Computed values

| Compound | Space group | System | Method | Remark | Result |
|---|---|---|---|---|---|
| Ti$_2$Ge | I4/mcm, #140 | (101)-oriented surface, 15.6 Å thin film | HISS | - | DOS within ~0.2 eV of E$_F$ 0.352 states/eV per atom |
| PtIr$_3$ | I4/mmm, #139 | neutral missing Ir atom (site 2 of 2), 32-site supercell, μ_Pt at the Pt-rich limit | rev-vdW-DF2 | doubtful: it includes the strain energy of another functional's geometry | formation enthalpy 1.38 eV |
| Y5Ge3 | P63/mcm | Al substituting for Ge, 1 in 12 | r2SCAN | - | energy of substitution 1.55 eV |
| Ta$_3$Ti$_3$Si$_4$ | C2, #5 | Sb replacing Si (site 3 of 3), 1 out of 12 | rev-vdW-DF2 | doubtful: it includes the strain energy of another functional's geometry | energy of substitution 2.35 eV |
| AlB2-type MoB$_2$ | - | Zr replacing Mo, 5.56% Zr substitution | r2SCAN+D3(BJ) | - | DOS within ~0.4 eV of E$_F$ 0.455 states/eV per atom |
| Mo$_5$Nb$_2$Ta | I4/mmm, #139 | (100)-oriented surface, 9.0 Å thin film | LDA | - | DOS within ~0.2 eV of E$_F$ 0.782 states/eV per atom |
| Ga$_3$Sr$_2$ | Cmcm, #63 | neutral missing Sr atom (7-fold site), 50-atom supercell | PBEsol | - | DOS within ~0.4 eV of E$_F$ 0.640 states/eV per atom |
| BaOsFeO6 | P312 | (11-20) surface, 10.2 Å film | r2SCAN | - | ionisation energy 5.29 eV |
| NbCsCl$_6$ | R$\bar{3}$m, #166 | Hf replacing Nb, 1 out of 4 | PBEsol | - | net spin magnetisation per cell 0.998 Bohr magnetons; maximum site-projected spin moment 0.100 Bohr magnetons |
| Pt$_2$La$_3$Si$_4$ | C2/m, #12 | neutral interstitial Si, 27-atom supercell | AM05 | - | DOS within ~0.4 eV of E$_F$ 0.559 states/eV per atom |
| Sr2AgGa | P4/mmm | neutral Ag-on-Ga antisite, 32-atom cell | SOGGA11 | - | DOS within ~0.4 eV of E$_F$ 0.695 states/eV per atom |
| Pd$_2$Pt$_{12}$MoV | I4/mmm, #139 | - | MS1 | - | DOS within ~0.4 eV of E$_F$ 0.998 states/eV per atom |
| Sc$_2$MgN | P6$_3$/mmc, #194 | (11$\bar{2}$0)-oriented surface, 6.4 Å thin film | PBEsol | - | work function Φ 3.12 eV |
| HfAuAg | I4mm | - | BEEF-vdW | - | DOS within ~0.4 eV of E$_F$ 0.517 states/eV per atom |
| GaMnMoC | P6$_3$mc, #186 | N replacing C, 1 out of 8 | r2SCAN | - | energy of substitution -0.40 eV |
| Zn$_3$CdSTe$_3$ | Amm2, #38 | - | PBEsol | - | ρ$_{calc}$ 5.546 g/cm^3; average nearest-neighbour interatomic distance 2.502 Å; cell parameter a 4.262 Å; unit cell dimension b 8.460 Å; unit-cell edge length c 12.02 Å; mean separation ⟨d⟩ between zinc and its 4 closest neighbors 2.576 Å |
| PdMo$_2$Hf$_3$ | Cmmm, #65 | neutral antisite Mo on the Pd sublattice, vs. pure elements, 24 atoms/cell | r2SCAN | - | formation enthalpy 1.96 eV |
| Ag$_2$Mn$_2$AsS$_6$ | C2/m, #12 | - | PBEsol | not the ground state | DOS within ~0.4 eV of E$_F$ 0.531 states/eV per atom; spin polarization near the Fermi level -55.79 %; maximum site-projected spin moment 1.663 Bohr magnetons |
| La5PtZn4 | P4/mmm | - | PBEsol | - | single-crystal elastic constant C33 76.57 GPa; single-crystal elastic constant C44 21.36 GPa; Poisson's ratio (Hill) 0.336; longitudinal sound speed in the polycrystalline material 3.366 km/s; aggregate shear-wave velocity V$_S$ 1.672 km/s; Debye temperature from elastic constants 191.4 K |
| InAuZr | P$\bar{6}$2m, #189 | - | r2SCAN | - | enthalpy of formation -0.52 eV per atom |
| Pd$_2$SrSiAs | I4mm, #107 | neutral missing As atom, vs. pure elements, 25 atoms/cell | r2SCAN | - | formation enthalpy 2.14 eV |
| NbTa$_2$P$_3$ | R32, #155 | (10$\bar{1}$0)-oriented surface, 4.9 Å thin film | HSE06 | - | theoretical band gap 0.00 eV |
| Ru$_2$LiNaO$_6$ | C2, #5 | - | r2SCAN | - | mean separation ⟨d⟩ between lithium and its 6 closest neighbors 2.192 Å; mean separation ⟨d⟩ between sodium and its 6 closest neighbors 2.242 Å |
| PdLa$_2$Ge$_2$ | C2/m, #12 | (010)-oriented surface, 6.6 Å thin film | r2SCAN | - | DOS within ~0.2 eV of E$_F$ 0.671 states/eV per atom |